r²SCAN+rVV10 gives an unsupported 6-cation-layer (001) slab cleaved from ferroelectric o-ZrO2 (Pca21) (c polar, 53 Å² 1×2 cell, 2 × (OH⁻ on the P+ surface, H⁺ on the P− surface), 2 Dy replacing Zr in the outermost cation layer at P+, 1 oxygen vacancy per cell) (remark: this method missed its lab check; includes a lasting rearrangement of the host; the doped film is only metastable with the dopants in the middle; includes a rearrangement of a face with the dopants in the middle) a segregation energy from the film's middle (negative if favorable) of -0.137 eV per Dy.